First-principles data

We ran r2SCAN with spin–orbit coupling + Boltzmann transport with a constant relaxation time on YAu₂Si₂ (yttrium gold silicide) in #139 (structure optimized with r2SCAN) (remark: the same calculation in r2SCAN missed its lab check on Hall coefficients for a constant mean free path) and found that its ordinary Hall coefficient for B ∥ a and ω_cτ ≪ 1 at 295 K (R_H < 0 for electrons) is 1.93 ×10⁻¹⁰ m³/C, its ordinary part of the weak-field Hall coefficient at 295 K for H//c (R_H < 0 if electron-like) is 0.779 ×10⁻¹⁰ m³/C and its ordinary Hall coefficient R_0 in the weak-field limit at 295 K, averaged over directions (negative for electron-like carriers) is 1.54 ×10⁻¹⁰ m³/C.
We ran LAK + Boltzmann transport with a constant relaxation time on La₂Zn₃Ge₆ (lanthanum zinc germanide) in #63 (r²SCAN meta-GGA geometry, axes labelled b, a, c from longest to shortest) (remark: the same calculation in r2SCAN missed its lab check on Hall coefficients for a constant mean free path; so anisotropic that a polycrystal's value can lie far from the mean) and found that its ordinary Hall coefficient for B ∥ a and ω_cτ ≪ 1 at 295 K (R_H < 0 for electrons) is -15.9 ×10⁻¹⁰ m³/C, its ordinary low-field Hall coefficient R_H for B ∥ b at 295 K (negative for electrons) is 13.7 ×10⁻¹⁰ m³/C, its ordinary part of the weak-field Hall coefficient at 295 K for H//c (R_H < 0 if electron-like) is -23.7 ×10⁻¹⁰ m³/C and its ordinary Hall coefficient R_0 in the weak-field limit at 295 K, averaged over directions (negative for electron-like carriers) is -8.66 ×10⁻¹⁰ m³/C.
When Y2Zn17 in R-3m (r2SCAN structure) is calculated with LAK + Boltzmann transport with a constant mean free path (remark: the same calculation in r2SCAN missed its lab check; the mean Hall coefficient's sign depends on the scattering that is assumed; may not be converged), the ordinary Hall coefficient for B ∥ a and ω_cτ ≪ 1 at 295 K (R_H < 0 for electrons) is 0.676 ×10⁻¹⁰ m³/C, the ordinary part of the weak-field Hall coefficient at 295 K for H//c (R_H < 0 if electron-like) is 2.18 ×10⁻¹⁰ m³/C and the ordinary Hall coefficient R_0 in the weak-field limit at 295 K, averaged over directions (negative for electron-like carriers) is 1.18 ×10⁻¹⁰ m³/C.
When Nb3Au2 in I4/mmm (r2SCAN structure) is calculated with PBEsol + Boltzmann transport with a constant relaxation time (remark: the same calculation in r2SCAN missed its lab check on Hall coefficients for a constant mean free path), the ordinary Hall coefficient for B ∥ a and ω_cτ ≪ 1 at 295 K (R_H < 0 for electrons) is 2.62 ×10⁻¹⁰ m³/C, the ordinary part of the weak-field Hall coefficient at 295 K for H//c (R_H < 0 if electron-like) is 1.85 ×10⁻¹⁰ m³/C and the ordinary Hall coefficient R_0 in the weak-field limit at 295 K, averaged over directions (negative for electron-like carriers) is 2.36 ×10⁻¹⁰ m³/C.
When rhombohedral Ni₃S₂ (structure optimized with r2SCAN) is calculated with r2SCAN + Boltzmann transport with a constant mean free path (remark: this method missed its lab check; the bands' parts of the mean Hall coefficient nearly cancel, so unequal scattering could change even its sign), the ordinary Hall coefficient for B ∥ a and ω_cτ ≪ 1 at 295 K (R_H < 0 for electrons) is -0.593 ×10⁻¹⁰ m³/C, the ordinary part of the weak-field Hall coefficient at 295 K for H//c (R_H < 0 if electron-like) is -1.72 ×10⁻¹⁰ m³/C and the ordinary Hall coefficient R_0 in the weak-field limit at 295 K, averaged over directions (negative for electron-like carriers) is -0.967 ×10⁻¹⁰ m³/C.
We ran LAK + Boltzmann transport with a constant mean free path on intermetallic NbRh₃ in #194 (structure optimized with r2SCAN) (remark: the same calculation in r2SCAN missed its lab check; may not be converged) and found that its ordinary Hall coefficient for B ∥ a and ω_cτ ≪ 1 at 295 K (R_H < 0 for electrons) is 1.22 ×10⁻¹⁰ m³/C, its ordinary part of the weak-field Hall coefficient at 295 K for H//c (R_H < 0 if electron-like) is 3.02 ×10⁻¹⁰ m³/C and its ordinary Hall coefficient R_0 in the weak-field limit at 295 K, averaged over directions (negative for electron-like carriers) is 1.82 ×10⁻¹⁰ m³/C.
We ran LAK + Boltzmann transport with a constant mean free path on NiPdSi in P-62m (r2SCAN structure) (remark: the same calculation in r2SCAN missed its lab check; the mean Hall coefficient's sign depends on the scattering that is assumed) and found that its ordinary Hall coefficient for B ∥ a and ω_cτ ≪ 1 at 295 K (R_H < 0 for electrons) is 8.10 ×10⁻¹⁰ m³/C, its ordinary part of the weak-field Hall coefficient at 295 K for H//c (R_H < 0 if electron-like) is -7.30 ×10⁻¹⁰ m³/C and its ordinary Hall coefficient R_0 in the weak-field limit at 295 K, averaged over directions (negative for electron-like carriers) is 2.97 ×10⁻¹⁰ m³/C.
When CsCl-type LuHg in Pm-3m (r2SCAN structure) is calculated with LAK + Boltzmann transport with a constant mean free path (remark: the same calculation in r2SCAN missed its lab check), the 295 K ordinary Hall coeff. (low field, − for electrons, + for holes) is 0.982 ×10⁻¹⁰ m³/C.
When B2 ScZn in #221 (structure optimized with r2SCAN) is calculated with r2SCAN + Boltzmann transport with a constant relaxation time (remark: this method missed its lab check on Hall coefficients for a constant mean free path; the mean Hall coefficient's sign depends on the scattering that is assumed), the 295 K ordinary Hall coeff. (low field, − for electrons, + for holes) is 1.24 ×10⁻¹⁰ m³/C.
When Pt13In9 in C2/m (r2SCAN structure, axes b < c < a) is calculated with r2SCAN + Boltzmann transport with a constant relaxation time (remark: this method missed its lab check on Hall coefficients for a constant mean free path; the mean Hall coefficient's sign depends on the scattering that is assumed), the ordinary Hall coefficient R_0 in the weak-field limit at 295 K, averaged over directions (negative for electron-like carriers) is 0.589 ×10⁻¹⁰ m³/C.
When KCu₄Sb₂ (potassium copper antimonide) in #166 (structure optimized with r2SCAN) is calculated with r2SCAN + Boltzmann transport with a constant mean free path (remark: this method missed its lab check; the mean Hall coefficient's sign depends on the scattering that is assumed; so anisotropic that a polycrystal's value can lie far from the mean; numerically unsure, as it hardly conducts in one direction), the ordinary Hall coefficient for B ∥ a and ω_cτ ≪ 1 at 295 K (R_H < 0 for electrons) is 19.5 ×10⁻¹⁰ m³/C, the ordinary part of the weak-field Hall coefficient at 295 K for H//c (R_H < 0 if electron-like) is 5.73 ×10⁻¹⁰ m³/C and the ordinary Hall coefficient R_0 in the weak-field limit at 295 K, averaged over directions (negative for electron-like carriers) is 14.9 ×10⁻¹⁰ m³/C.
When spinel CuCo₂S₄ (structure optimized with r2SCAN) is calculated with HSE06 + Boltzmann transport with a constant mean free path (remark: the same calculation in r2SCAN missed its lab check), the 295 K ordinary Hall coeff. (low field, − for electrons, + for holes) is 6.82 ×10⁻¹⁰ m³/C.